Calculated properties

According to r2SCAN meta-GGA, In3Al2AsSb4 (space group R3m) (at 4.5 GPa) has an atomic volume of 29 A^3/atom.
At the r²SCAN+D3(BJ) level, Cd5OSe4 (space group I-4m2) shows an atomic volume of 25 A^3/atom.
According to PET-OMat-S+D3(BJ) (machine-learned potential), CsRb₂TlCl₄ (space group #139) has a Hill shear modulus of 7.37 GPa, a VRH-averaged elastic modulus E of 19.25 GPa, a c11 of 38.84 GPa, a c12 of 4.95 GPa, a c13 of 5.37 GPa and a c33 of 40.21 GPa.
According to DFT-LDA, TiCrNiAl (space group #216) (+2.4% strain along the [001] axis, no transverse cell relaxation) has a calculated band gap Eg of 0.0 eV.
According to DFT (PBEsol), HfSc₃Ir₂ (space group #42) has a density of electronic states g(E) within roughly 0.2 eV on either side of the Fermi level of 1.191 states/eV per atom, a Hill shear modulus of 23.49 GPa, a VRH-averaged elastic modulus E of 66.30 GPa, a Hill-averaged Poisson ratio of 0.411, a polycrystalline longitudinal elastic wave velocity vl of 3.973 km/s and a polycrystalline shear wave velocity of 1.542 km/s.
Measurements on unstrained GaN (2H, P63mc) find a static permittivity of 8.9. At the r2SCAN meta-GGA level, wurtzite GaN (space group P63mc) (+3% biaxial strain in the (11-20) plane) shows a static k value of 11.
According to MS2, Ba₂TiSnS₆ (space group #148) (remark: doubtful: it includes the strain energy of another functional's geometry) has a ΔH_mix relative to BaSnS₃ (R3̄c) and BaTiS₃ (R3̄c) of 24.93 meV atom⁻¹.
According to r2SCAN meta-GGA, Li₂MgBr₃Cl (space group #38) has a heat of formation of -1.9 eV/atom.
At the SCAN+rVV10 level, InAl₄N₅ (space group #166) (external pressure of 4 GPa) shows an atomic volume of 9 A^3/atom.
According to DFT (PBEsol), Nb₄C₂SiSn (space group #187) has a c33 of 298.6 GPa, a c44 of 139.9 GPa, a Hill-averaged Poisson ratio of 0.285, a polycrystalline longitudinal elastic wave velocity vl of 6.507 km/s, a polycrystalline shear wave velocity of 3.569 km/s and a θD from the mean sound velocity of 484.9 K.
According to HSE06 hybrid DFT, beryllium telluride (space group #136) (remark: doubtful: it includes the strain energy of another functional's geometry) has a heat of formation of -0.4 eV/atom.
According to TPSS, CuAl2Se3Br (space group Cm) has a calculated band gap Eg of 1.4 eV.
According to DFT (PBEsol), cobalt distannide (space group #140) (ε_[100] = +2.4%, uniaxial) has a lowest zone-center optical phonon frequency (negative if imaginary) of 103.3 cm⁻¹.
At the HSE06+D3(BJ) level, Ti₂Mo₂S₅Se₃ (space group #156) shows a heat of formation of -1.1 eV/atom.
According to r2SCAN meta-GGA, KYPo₂ (space group #194) has an atomic volume of 38 A^3/atom.
At the DFT (PBEsol) level, ZrNbW₂C₂ (space group #6) shows a lowest zone-center optical phonon frequency (negative if imaginary) of 122.4 cm⁻¹, an EPC constant λ of 0.380 and an electron mean free path at 300 K of 7.146 nm.